[r2SCAN+D3(BJ)] InGaTe5 (space group Cmc21): mean distance from Ga to its 4 nearest neighbours = 2.673 Å